Calculated properties

Crystal & Symmetry & Case & Functional & Remark & Result \\
\hline
amorphous ZrO$_2$/amorphous SiO$_2$ heterostructure & - & Zr atom (bonded to 6 O at 1.95 to 2.46 Å and 1 H at 1.98 Å; bonded to the added H; 1.4 Å into the amorphous ZrO2 from the interface) at interstitial H (charge -1; 3.1 Å into the amorphous ZrO2 from the interface) in a stack & PBEsol ΔSCF on HSE06 geometries & atoms' shifts narrowly missed their lab check; one small model of the interface & core-level Zr 3d binding-energy shift (relative to the same atom without the defect) -0.54 eV; initial-state part of the Zr 3d shift (relative to the same atom without the defect) -0.40 eV; final-state (screening) part of the Zr 3d shift (relative to the same atom without the defect) -0.14 eV \\
amorphous ZrO$_2$/amorphous Al$_2$O$_3$ heterostructure & - & Zr atom (bonded to 6 O at 1.94 to 2.37 Å; 2.1 Å from the defect's centre; 0.4 Å into the amorphous ZrO2 from the interface) at an O vacancy (charge +2; 0.5 Å into the amorphous Al2O3 from the interface) in a stack & HSE06 ΔSCF & atoms' shifts narrowly missed their lab check; one small model of the interface; includes a wider rearrangement of the stack; not converged with the cell's size & core-level Zr 3d binding-energy shift (relative to the mean line inside the amorphous ZrO2 without the defect) 0.83 eV \\
monoclinic ZrO2 & P21/c & Sc on Zr's site next to a vacancy of O, charge -1, on the O site with 4 Zr at 2.15 to 2.27 Å, atom: Zr with 6 O at 2.07 to 2.23 Å, 2.2 Å from the defect & HSE06 ΔSCF on r2SCAN geometries & such values missed their lab check, which had only other elements & core-level Zr 3d binding-energy shift (relative to the perfect crystal) -1.33 eV \\